{"compound": "F6SiSr", "space_group": "No. 166", "method": "r²SCAN", "electron eff. mass (ab plane) [mₑ]": 0.52, "electron effective mass m_e* along the c direction [mₑ]": 0.52}
{"compound": "Mg3Sr2", "space_group": "No. 43", "method": "r²SCAN", "Sr 4d projected DOS at the Fermi level (states/eV per Sr atom)": 1.04}
{"compound": "Hg3STe2", "space_group": "No. 44", "method": "r2SCAN+rVV10", "elastic shear modulus [GPa]": 13.0, "Young's modulus [GPa]": 35.8, "Poisson's ratio ν": 0.37, "crystallographic density D_x [g/cm3]": 7.83, "bulk modulus B [GPa]": 47.6, "universal elastic anisotropy index": 1.4}
{"compound": "C22H12Cl2N2O", "space_group": "No. 2", "method": "r2SCAN+rVV10 shifted to the HSE06 gap", "n_∞": 1.91, "high-frequency dielectric constant": 3.63, "real refractive index (589 nm)": 2.01, "double refraction at long wavelengths": 0.388, "birefringence at 589 nm": 0.477, "Abbe number (ν_d)": 8.5}
{"compound": "PtSbSn", "space_group": "No. 10", "method": "r²SCAN", "density of states at the Fermi energy including spin-orbit interaction [per eV per atom]": 0.46}
{"compound": "AuHfNi2Zn3Zr2", "space_group": "No. 38", "method": "r²SCAN", "mean Bader atomic volume of hafnium [Å^3]": 14.4, "mean Bader atomic volume of zirconium [Å^3]": 14.3, "mean Bader atomic volume of nickel [Å^3]": 17.9, "mean Bader atomic volume of gold [Å^3]": 22.1, "mean Bader atomic volume of zinc [Å^3]": 15.0}
{"compound": "AuSn4", "space_group": "No. 88", "method": "r²SCAN", "density of electronic states at ε_F [per eV per atom]": 0.46}
{"compound": "Co5Fe", "space_group": "No. 123", "method": "r²SCAN", "width of the hyperbolic frequency range [eV]": 0.00, "mean imaginary dielectric constant ε₂ due to interband transitions at wavelengths of 800 to 2500 nm": 29}